First-principles data

We ran DFT-PBEsol on hafnium replacing titanium (Hf(Ti)) in D022 titanium trialuminide [I4/mmm, No. 139] (site fraction 1/9) and found that its N(E) within ~0.4 eV of E_F is 0.430 states/eV per atom.
We ran DFT-r2SCAN on a neutral Nb vacancy in NbSiC2 [P63mc] (32-atom cell) and found that its N(E) within ~0.4 eV of E_F is 0.294 states/eV per atom.
When the neutral platinum vacancy (V(Pt)) in FePtSi4 (iron platinum silicide) [R-3m, No. 166] (simulation box of 24 atoms) is calculated with DFT-PBEsol, the N(E) within ~0.4 eV of E_F is 0.440 states/eV per atom.
We ran revTPSS on the Hf-Zr-Al-Ga compound Hf4Zr2AlGa [Pmm2, No. 25] and found that its N(E) within ~0.4 eV of E_F is 0.937 states/eV per atom.
In the lab, Au (Fm-3m) shows a shear modulus of 28 GPa (fcc, 293 K), a Young's modulus of 78.5 GPa (fcc, hard-drawn metal), a C11 of 186 GPa (fcc, single crystal, 298 K), a C12 of 157 GPa (single crystal, 298 K, adiabatic) and a C44 of 42 GPa (fcc). When Au [Fm-3m] is calculated with DFT-PBEsol, the N(E) within ~0.4 eV of E_F is 0.305 states/eV per atom, the Voigt–Reuss–Hill shear modulus is 24.06 GPa, the Young's modulus E in the Hill approximation is 69.02 GPa, the single-crystal elastic constant C11 is 193.4 GPa, the single-crystal elastic constant C12 is 166.0 GPa and the single-crystal elastic constant C44 is 35.07 GPa.
We ran AM05 on Fe substituting for Ni (next to 1 Ge, 6 Ni and 6 Si) in Ni4GeSi3 [R3] (25% Fe) and found that its N(E) within ~0.4 eV of E_F is 0.377 states/eV per atom.
We ran rev-vdW-DF2 on the neutral tellurium vacancy (V(Te)) in Nb1 S3 Te1 W1 [P3m1, No. 156] (+0.8% biaxial strain in the (0001) plane of the ordered structure, 24-atom supercell) (remark: doubtful) and found that its N(E) within ~0.4 eV of E_F is 0.453 states/eV per atom.
We ran DFT-PBE on a neutral tantalum-on-niobium antisite (Ta(Nb)) in ordered Ta0.875Nb0.125 [Im-3m, No. 229] (simulation box of 32 atoms) and found that its N(E) within ~0.4 eV of E_F is 1.304 states/eV per atom.
When RuPdSi4 [R-3m] is calculated with DFT-r2SCAN (remark: doubtful), the N(E) within ~0.4 eV of E_F is 0.337 states/eV per atom.
When a neutral Ir-on-Zn antisite in CaHfIrZn [F-43m] (32-atom cell) is calculated with DFT (LDA), the N(E) within ~0.4 eV of E_F is 0.548 states/eV per atom.
When antimony replacing silicon (Sb(Si)) (site 4 of 4) in C5 Mo1 Si4 [P3m1, No. 156] (site fraction 1/16) is calculated with DFT-r2SCAN, the N(E) within ~0.4 eV of E_F is 0.213 states/eV per atom.
When MgPtHgSi (magnesium platinum mercury silicide) [P6_3mc, No. 186] is calculated with DFT-r2SCAN, the N(E) within ~0.4 eV of E_F is 0.354 states/eV per atom.